DFT results

Within PBE0-D3(BJ)//ωB97X-D3(BJ), the gas-phase electron-impact dissociative ionization RuFCl2 + e⁻ → Cl⁺ + RuFCl + 2e⁻ (remark: not checked against measurements) is found to have a thermochemical onset at 0 K of 15.43 eV.
CCO(ads) → C2(ads) + O(ads) on the Cu(111) surface was studied in harmonic transition-state theory on optB88-vdW//rev-vdW-DF2 (remark: the same calculation in rev-vdW-DF2 missed its lab check on barriers), where its log10 of the forward rate coefficient in s⁻¹ at 200 °C equals -20.0, its log10 of the forward rate coefficient in s⁻¹ at 300 °C equals -14.4, its log10 of the forward rate coefficient in s⁻¹ at 400 °C equals -10.5 and its common logarithm of the rate constant of the back reaction in s⁻¹ per site, at 300 °C and unit coverages equals -0.2.
H2O adsorbed on the N-terminated (10-11) surface of ε-TaN was studied in detailed balance with unit sticking on optB88-vdW//rev-vdW-DF2 (remark: the same calculation in rev-vdW-DF2 missed its lab check on binding energies), where its base-10 logarithm of the desorption rate constant in s⁻¹ at 200 °C equals 2.6, its base-10 logarithm of the desorption rate constant in s⁻¹ at 300 °C equals 4.8 and its base-10 logarithm of the desorption rate constant in s⁻¹ at 400 °C equals 6.4.
Within a collision-limit estimate on r2SCAN-D4//PBE0-D3(BJ), the gas-phase reaction Mo(CO)5(py) → Mo(CO)5 + pyridine (py: pyridine) (remark: not checked against measurements) is found to have a log₁₀ of the upper-bound high-pressure-limit rate coefficient in s⁻¹ at 200 °C of 3.4, a log₁₀ of the upper-bound high-pressure-limit rate coefficient in s⁻¹ at 300 °C of 6.1 and a log₁₀ of the upper-bound high-pressure-limit rate coefficient in s⁻¹ at 400 °C of 8.0.
Within HSE06, Si on N's site in wurtzite GaN (P63mc) (net spin 2 μB at charge +1 and 1 μB at charge 0) (remark: one charge is never the lowest (negative U); the same atoms are lower as another defect; such barriers missed their lab check, and real ones can be far lower) is found to have a non-radiative electron-capture barrier by Marcus theory, starting from charge state +1 of 1.03 eV and a Marcus hole-capture barrier, q = 0 of 0.22 eV.
Within HSE06 ΔSCF on r2SCAN geometries, an O atom (neighbours Zn at 1.98 Å (which has 4 O), Zn at 2.03 Å (4 O), In at 2.18 Å (6 O), In at 2.23 Å (6 O)) in amorphous In-Ga-Zn oxide (In:Ga:Zn = 2:1:2) (defect-free, quenched sample 2) (remark: not checked against measurements; a learned potential made the glass) is found to have a ΔE_B(O 1s) with respect to the pristine-film O average of -0.01 eV.
The reaction O-H* + Mo(NtBu)2(NMe2)2 → O-Mo(NtBu)(NHtBu)(NMe2)2* (Mo(NtBu)2(NMe2)2 = bis(tert-butylimido)bis(dimethylamido)molybdenum) on amorphous MoO3 with 4.1 OH per nm² (a model of molybdenum's native oxide) (1.46 nm² cell) was studied in r2SCAN+rVV10 (remark: not checked against measurements; one patch of a glass that a learned potential made), where its reaction energy to the adsorbed products, relative to the separated reactants equals -2.24 eV.
An H atom (neighbours In at 1.98 Å (which has 4 O), Ga at 2.11 Å (4 O), In at 2.17 Å (6 O); nearest O at 2.36 and 2.41 Å) at interstitial H (charge -1; as H on metal; nearest metals In at 2.0 Å, Ga at 2.1 Å, In at 2.2 Å, Ga at 2.6 Å and Ga at 3.0 Å) in a-InGaZnO (In:Ga:Zn = 2:2:1) was studied in r2SCAN (remark: such values missed their lab check, which had only other elements; a learned potential made the glass; usually not the lowest form at this charge; the sign means little, as η is near 1), where its ²H C_Q equals 0.014 MHz and its quadrupolar asymmetry parameter η_Q equals 0.91.
Within r2SCAN+rVV10, a gain peak (mostly the antisymmetric Si-H stretch of SiH2 bonded to I and O) in the infrared difference spectrum (after less before, reacting groups only, field normal to the surface, 20 cm-1 line width) of the step O-H* + SiH2I2 → O-SiH2I* + HI on α-cristobalite SiO2(101) with 4.9 single silanols per nm² (1.6 nm² cell) (remark: such values missed their lab check in r2SCAN+rVV10; the product may have lower forms) is found to have a harmonic frequency ω of 2277 cm^-1.
A recoil event initiated on the germanium sublattice of SiGe (F-43m) (PKA coordinated by 4 Si, 144-atom supercell, 0 K, recoil direction [0.32 -0.48 1], 26° from the direction to a bonded neighbor, impact parameter 1.1 Å with the Si atom 2.2 Å ahead, single trajectory, PKA energy 17.2 eV) was studied in r2SCAN molecular dynamics, where its PKA displacement at t = 6.35 fs equals 0.42 angstrom, its PKA displacement at t = 8.08 fs equals 0.53 angstrom, its PKA displacement at t = 11.75 fs equals 0.75 angstrom, its PKA displacement at t = 18.13 fs equals 1.08 angstrom, its PKA displacement at t = 27.59 fs equals 1.45 angstrom and its PKA displacement at t = 40.4 fs equals 1.89 angstrom.
The metal with the most spin at an O vacancy (charge +1) in a-In-Ga-O (cation ratio In:Ga = 2:1) was studied in HSE06 on r2SCAN geometries (remark: not checked against measurements; a learned potential made the glass; this method's Ga and In couplings were 30 to 70% too small in two measured radicals; the isotropic part lacks core polarization; such forms are almost never the stable ones; most sites may ionize in a larger cell; some sites aren't minima in HSE06), where its isotropic ¹¹⁵In hyperfine coupling (mean over 9 sites where that is In) equals 2646 MHz, its Fermi-contact term of the ¹¹⁵In hyperfine interaction (lowest value among 9 sites where that atom is In) equals 1541 MHz, its Fermi-contact term of the ¹¹⁵In hyperfine interaction (highest value among 9 sites where that atom is In) equals 4386 MHz and its scatter (1σ) of the isotropic ¹¹⁵In hyperfine coupling (over 9 sites where that is In) equals 988 MHz.
Within ωB97M-V/SMD//B3LYP-D4, the Si–N bond-breaking reaction between H3PO4 and Si(NH2)3-NHSiH3 (silicon nitride in the cluster approximation) under aqueous conditions (microsolvated by 3 extra waters, 1 mol/L etchant, associative route) (remark: this method missed its lab check) is found to have an electronic energy of the pre-reaction complex with respect to the separated reactants of -81.0 kJ mol⁻¹, an electronic energy of TS1 (Si–O bond formation) relative to the isolated reactants of -76.1 kJ mol⁻¹, an E_el(INT1, adduct) − E_el(separated reactants) of -113.1 kJ mol⁻¹, an electronic energy of TS2 (2 H transfers) relative to the separated reactants of -89.9 kJ mol⁻¹, a ΔE_elec of INT2 (adduct) vs. separated reactants of -159.1 kJ mol⁻¹ and a ΔE_elec of the third TS (2 H transfers) relative to the isolated reactants of -95.6 kJ mol⁻¹.
Within r2SCAN+rVV10, a freestanding (111)-oriented Hf0.5Zr0.5O2 thin film 8 cation layers thick, cut from the ferroelectric orthorhombic Pca2_1 phase (polar axis [001], Hf planes alternating with Zr planes, O → 2 F substitution at a coverage of 4 per 45 Å² on each surface) (remark: not checked against measurements) is found to have an average bond length d_avg of O coordinated to 3 metal atoms at the surface with negative polarization charge of 2.03 angstrom, a mean QTAIM charge of O coordinated by 3 cations at the negative-polarization surface of -1.24 e, an average bond length d_avg of O coordinated to 4 metal atoms at the surface with negative polarization charge of 2.22 angstrom and a mean QTAIM charge of O coordinated by 4 cations at the negative-polarization surface of -1.35 e.
Within HSE06 on r2SCAN geometries, the 90° Shockley partial in GaP (F-43m) (Burgers vector 1/6⟨112⟩, line along ⟨110⟩, glide plane (111), core structure: glide set, with the single-period reconstruction, dipole array with cores 19 Å apart) (remark: not checked against measurements; the cell has little or no gap, so it may not be converged) is found to have a total energy per unit length of dislocation line, E_core + E_el + E_SF, Ga/P core average of 0.683 eV/Å.
A vacancy of O next to a vacancy of Zn in wurtzite ZnO (P63mc) (in its lowest form at each charge) was studied in HSE06 (remark: not checked against measurements), where its ΔE_form at ε_vol = -1.5% (hydrostatic), q = +1, E_F at VBM equals 143 meV, its ΔE_form at ε_vol = +1.5% (hydrostatic), q = +1, E_F at VBM equals -164 meV, its formation enthalpy change of the defect in charge state +1 with -2% equibiaxial strain in the (001) plane, Fermi energy at the valence-band edge equals 193 meV, its formation enthalpy change of the defect in charge state +1 with +2% equibiaxial strain in the (001) plane, Fermi energy at the valence-band edge equals -325 meV, its formation energy at -1% strain under [100] uniaxial stress relative to the unstrained crystal, charge state +1, energetically most favourable orientation, Fermi level at the valence band maximum equals 40 meV and its formation energy at +1% strain under [100] uniaxial stress relative to the unstrained crystal, charge state +1, energetically most favourable orientation, Fermi level at the valence band maximum equals -33 meV.
Within harmonic transition-state theory on RPBE//rev-vdW-DF2, SiI3N(CH3)2* → N(CH3)2* + SiI3* on Si-terminated Mo3Si(110) is found to have a common logarithm of the rate constant of the back reaction in s⁻¹ per site, at 300 °C and unit coverages of -1.0 and a log10 of the fraction of gas-phase collisions with the surface that lead to reaction at 300 °C of -11.9.